Calculated properties

tetragonal BaMgAsF (P4/nmm) | N12-SX | theoretical direct band gap 1.984 eV
monoclinic Zr<sub>6</sub>NbAu (C2/m), Ga atom occupying an Au lattice site, 1 in every 4 substituted | BEEF-vdW | electronic DOS in a window of about ±0.4 eV centered on the Fermi energy 1.261 states/eV per atom
rhombohedral ordered InTe<sub>0.5</sub>S<sub>0.5</sub> (R3m), ultrathin sheet, 1 monolayer | r2SCAN+D3(BJ) | enthalpy of formation -0.50 eV per atom
ScSbTe (Pnma) | GGA-PBEsol | K<sub>0</sub> 70 GPa
orthorhombic Sc<sub>3</sub>GeS<sub>2</sub> (Immm) | GGA-PBEsol | Debye characteristic temperature from elastic data 491.8 K
Lu<sub>2</sub>Ir<sub>2</sub>O<sub>7</sub> pyrochlore | r2SCAN+D3(BJ) | electronic DOS in a window of about ±0.4 eV centered on the Fermi energy 0.435 states/eV per atom
Li2MnF5 (C2/c), neutral Mn vacancy, 32-atom cell | r2SCAN+rVV10 | total spin magnetic moment of the cell 3 μ_B | highest spin magnetic moment among all atomic sites 2.532 μ_B
monoclinic CuSn<sub>2</sub>Sb<sub>3</sub> (Cc), Ga atom occupying a Sn lattice site (site 2 of 2), 1 in every 12 substituted | DFT-LDA | electronic DOS in a window of about ±0.4 eV centered on the Fermi energy 0.194 states/eV per atom
tetragonal La<sub>5</sub>Cu<sub>2</sub>Bi (I4/mcm), Ca atom occupying a La lattice site (12-fold site), 1 in every 20 substituted | HSE (remark: doubtful: the cells may differ in a second way, such as a distortion that only some of them made, so their differences needn't come from the stated change) | electronic DOS in a window of about ±0.4 eV centered on the Fermi energy 0.842 states/eV per atom
orthorhombic TiNi (nitinol) (Cmcm) | GGA-PBEsol | theoretical bandgap 0.00 eV [lab value: TiNi (austenite, Pm-3m): band gap 0 eV (metallic, no gap)]
MgRhPdGa (F-43m), neutral Rh vacancy, 32-atom cell | HISS | electronic DOS in a window of about ±0.4 eV centered on the Fermi energy 0.283 states/eV per atom
A15 Nb<sub>3</sub>Ir, Sb atom occupying an Ir lattice site, 1 in every 8 substituted | HISS | electronic DOS in a window of about ±0.4 eV centered on the Fermi energy 0.502 states/eV per atom
orthorhombic Lu<sub>2</sub>S<sub>2</sub>Te (Immm), (010) facet, 5.2 Å thick film | DFT-LDA | E<sub>vac</sub> − E<sub>VBM</sub> 5.88 eV
cubic V<sub>6</sub>AlSn (Pm-3), neutral Al vacancy, cell size N<sub>atoms</sub> = 32 | HSEsol | electronic DOS in a window of about ±0.4 eV centered on the Fermi energy 0.796 states/eV per atom
InAlSe2 (C2/c), (010) surface, 12.1 Å film | DFT-LDA | electron affinity 5.36 eV
rhombohedral Hf<sub>3</sub>Cr<sub>2</sub>C<sub>2</sub>N<sub>3</sub> (R3m), O atom occupying a N lattice site (site 1 of 3), 1 in every 12 substituted | HSE | total spin magnetic moment of the cell 21.11 μ_B | highest spin magnetic moment among all atomic sites 2.574 μ_B
LiSc2TaO6 (R3), neutral Sc vacancy (site 2 of 2), 70-atom cell | optB86b-vdW | total spin magnetic moment of the cell 3 μ_B | highest spin magnetic moment among all atomic sites 0.597 μ_B
Mg4Sc5Al (P4/mmm), (110) surface, 9.9 Å film | HSE (remark: doubtful: it includes the strain energy of another functional's geometry) | surface energy 1.23 J m-2
monoclinic PbHfO<sub>3</sub> (lead hafnate) (C2/m), (110) facet, 14.9 Å thick film | r2SCAN+rVV10 (remark: doubtful: it includes the strain energy of another functional's geometry) | surface energy 0.82 J m-2
tetragonal ScTaGa (P4/nmm), Sn atom occupying a Ga lattice site, 1 in every 8 substituted | r²SCAN | substitutional energy 0.07 eV
orthorhombic TaVGe (Pnma), (010) facet, 3.4 Å thick film | HISS | electronic DOS in a window of about ±0.2 eV centered on the Fermi energy 0.504 states/eV per atom
monoclinic KCrC<sub>4</sub>H<sub>4</sub>O<sub>10</sub> (C2/m), neutral F interstitial, cell size N<sub>atoms</sub> = 40 | r2SCAN+rVV10 | total spin magnetic moment of the cell 5 μ_B | highest spin magnetic moment among all atomic sites 2.546 μ_B
rhombohedral PtN<sub>2</sub>O<sub>2</sub> (R-3m), Ni atom occupying a Pt lattice site, 1 in every 7 substituted | PBEsol+DMFT | highest long-lived on-site d-electron moment in the paramagnetic (PM) phase 0.632 μ_B | max. d-shell μ<sub>inst</sub> 1.304 μ_B
PdAu2 (R-3m), (10-11) surface, 3.7 Å film | r²SCAN | surface energy 1.37 J m-2